quartz (silica) in P3221, no. 154, Hf_Si-F_i associate / DFT-HSE06 (remark: Hf_Si–F_i(+1) can rearrange into a lower defect; Hf_Si–F_i can rearrange into a lower defect; the host may rearrange around Hf_Si–F_i(+1); F_i(+1) can rearrange into a lower defect; F_i can rearrange into a lower defect) / binding energy (positive if they attract) (Fermi level at the valence band's top): 0.72 eV
HfO2 in Pca21, Y on Hf's site next to interstitial H / DFT-r2SCAN / binding energy (positive if they attract) (Y_Hf(0) + H_i(+1) → Y_Hf–H_i(+1)): 0.11 eV / binding energy (positive if they attract) (Y_Hf(-1) + H_i(+1) → Y_Hf–H_i(0)): 0.25 eV / binding energy (positive if they attract) (Y_Hf(-1) + H_i(-1) → Y_Hf–H_i(-2)): 0.24 eV
wurtzite aluminum nitride, C_N-Hf_Al associate / PBE0 / binding energy (positive if they attract) (C_N(0) + Hf_Al(+1) → C_N–Hf_Al(+1)): 0.32 eV / binding energy (positive if they attract) (C_N(-1) + Hf_Al(+1) → C_N–Hf_Al(0)): 0.96 eV / binding energy (positive if they attract) (C_N(-1) + Hf_Al(0) → C_N–Hf_Al(-1)): 0.31 eV
HfZrO4 in Pc, Ga on Hf's site next to W on Hf's site, an ordered alloy / DFT-HSE06 (remark: some electrons of Ga_Hf–W_Hf(-4) may be the host's own; some electrons of W_Hf(-3) may be the host's own; a level of Ga_Hf–W_Hf may be missing) / binding energy (positive if they attract) (Ga_Hf(-1) + W_Hf(-3) → Ga_Hf–W_Hf(-4)): -0.22 eV
α-Al2O3 in R-3c, La on Al's site next to interstitial Cu / PBE0 / binding energy (positive if they attract) (La_Al(0) + Cu_i(+3) → La_Al–Cu_i(+3)): 0.39 eV / binding energy (positive if they attract) (La_Al(0) + Cu_i(+1) → La_Al–Cu_i(+1)): 0.33 eV
m-zirconia, Al_Zr-Hf_Zr associate / DFT-HSE06 (remark: the host may rearrange around Al_Zr–Hf_Zr(+1); the host may rearrange around Al_Zr(+1)) / binding energy (positive if they attract) (Fermi level at the host's own trapped hole's level): 0.01 eV
α-quartz GeO2 in P3121, Hf on Ge's site next to interstitial H / DFT-HSE06 / binding energy (positive if they attract) (Fermi level at the host's own trapped hole's level): 0.09 eV / binding energy (positive if they attract) (Fermi level at mid-gap): 0.26 eV / binding energy (positive if they attract) (between neutral defects): 0.05 eV
diamond cubic silicon, Sn_Si-Zn_Si associate / DFT-r2SCAN / binding energy (positive if they attract) (Sn_Si(0) + Zn_Si(0) → Sn_Si–Zn_Si(0)): 0.36 eV / binding energy (positive if they attract) (Sn_Si(0) + Zn_Si(-1) → Sn_Si–Zn_Si(-1)): 0.28 eV / binding energy (positive if they attract) (Sn_Si(0) + Zn_Si(-2) → Sn_Si–Zn_Si(-2)): 0.01 eV
wurtzite beryllium oxide in P63mc, no. 186, F_O-H_i associate / DFT-HSE06 (remark: some electrons of F_O–H_i(-4) may be the host's own; F_O–H_i(-4) may not be converged; some electrons of F_O(-3) may be the host's own) / binding energy (positive if they attract) (F_O(-3) + H_i(-1) → F_O–H_i(-4)): -0.14 eV
2H-tungsten diselenide, Cl_Se-N_Se associate / DFT-HSE06 / binding energy (positive if they attract) (Cl_Se(+1) + N_Se(-1) → Cl_Se–N_Se(0)): 0.74 eV
h-boron nitride, B_N-H_i associate / DFT-HSE06 / binding energy (positive if they attract) (Fermi level at mid-gap): 2.29 eV / binding energy (positive if they attract) (Fermi level at the conduction band's bottom): -0.26 eV / binding energy (positive if they attract) (between neutral defects): 3.13 eV
β-gallium oxide, S_O-Ti_Ga associate / DFT-HSE06 / binding energy (positive if they attract) (S_O(+2) + Ti_Ga(+1) → S_O–Ti_Ga(+3)): -0.85 eV / binding energy (positive if they attract) (S_O(0) + Ti_Ga(+1) → S_O–Ti_Ga(+1)): -0.32 eV / binding energy (positive if they attract) (S_O(0) + Ti_Ga(0) → S_O–Ti_Ga(0)): -0.18 eV